Calculations on diffusion of the pair of substitutional Ge and a vacancy on Al sites along the Σ5 (210)[001] symmetric tilt grain boundary in L12 Al3Sc with RPBE (remark: not checked against measurements) yield an E_seg relative to the same defect in bulk Al3Sc (negative = bound) of -1.13 eV.